PdBa2Se (space group R-3m, #166), (11-20) face, 4.6 Å thick layer by DFT-HSE06 => electron affinity 1.92 eV
Bi2BaO6 (space group Fddd, #70), (010) face, 4.0 Å thick layer by DFT-r2SCAN => electron affinity 5.10 eV